Calculated properties

r²SCAN, harmonic predicts that GeO5Sc2 (C2/c) has a lowest optical phonon at Γ (negative if imaginary) by r2SCAN of 67 cm⁻¹, a highest phonon at Γ without the LO shift by r2SCAN of 855 cm⁻¹, a lowest phonon among the waves that double the cell (negative if imaginary) by r2SCAN of -17 cm⁻¹, a most imaginary phonon (negative, or 0 if there is none) by r2SCAN of -17 cm⁻¹ and a top of the phonon spectrum by r2SCAN of 870 cm⁻¹.

r²SCAN+U+rVV10 gives O3SnZr (R-3) a calculated band gap of 2.36 eV.

r²SCAN+rVV10 predicts that GdTe3 (Cmcm) has a shear modulus of 25 GPa and a Young's modulus of 64 GPa.

Meep, on r²SCAN gives CrRh3 (P-6m2) a contrast of the mask's dense lines of 91.9 % and a mask's difference in best focus between two pitches of 15.2 nm.

r²SCAN+U predicts that zircon-type CrErO4 has a bulk modulus of 148 GPa.

r2SCAN gives O7PbTi3 (P2_1/m) a density of 5.74 g/cm³, an energy above competing phases of -8 meV/atom and a cohesive energy of 6.32 eV/atom. Experiment gives it a density of 5790 kg/m³, or 5.79 g/cm³ (monoclinic).

r2SCAN gives Li2CN2 (I4/mmm) a lattice thermal conductivity along a at 300 K by the Boltzmann equation in r2SCAN of 16.25 W/(m K), a lattice thermal conductivity along b at 300 K by the Boltzmann equation in r2SCAN of 16.25 W/(m K), a lattice thermal conductivity along c at 300 K by the Boltzmann equation in r2SCAN of 13.67 W/(m K), a free path beyond which half of the heat is carried at 300 K by the Boltzmann equation in r2SCAN of 24.2 nm, a mean lattice thermal conductivity with one isotope of each element at 300 K by the Boltzmann equation in r2SCAN of 15.64 W/(m K) and a share of the heat-carrying phonons' scattering that is by four-phonon collisions at 300 K by the Boltzmann equation in r2SCAN of 33.7 %.

r2SCAN gives B2 FeRh (Pm-3m) a bulk modulus of 215 GPa.

isotropic Eliashberg theory in r²SCAN predicts that Lu3P2Se (P-3m1) has a superconducting temperature by isotropic Eliashberg theory in r2SCAN of 0.0 K.

r2SCAN gives cubic Sc2O3 (Ia-3) a calculated Kane energy of the transition across the least direct gap of 0.00 eV.

HSE06 predicts that MgCdSe2 (P-4m2) has a calculated least direct gap of 2.45 eV.

r²SCAN+U gives the (1 1 0) surface of LiNbNiO4 (P4_322) an ionization potential of 6.21 eV.

r²SCANh gives Nb2O8Sr3 (R-3m) (remark: without LO-TO splitting) a highest zone-center phonon frequency of 894 cm⁻¹.

AMSET without the carriers' screening of phonons (r²SCAN's bands fitted to HSE06's, with spin-orbit coupling) predicts that BeCu2GeTe4 (I-4) has a Seebeck coefficient with 10¹⁹ electrons per cm³ at 900 K by AMSET of -319 μV/K, a rate at which polar phonons scatter electrons in the pure crystal at 900 K of 22.0 per ps and a ratio of the best axis's peak power factor with electrons at 900 K by AMSET to the worst axis's at that doping of 1.2.

HSE06 gives Ag2CaS2 (I4_1/amd) a calculated least direct gap of 2.67 eV.

r2SCAN gives Ti5Si3C (P63/mcm) a width of the hyperbolic range of photon energy of 0.00 eV, a chroma C* of 5, a lightness L* of 77, a redness a* of -3, a yellowness b* of 4 and a least plasma energy over polarisations of 2.60 eV.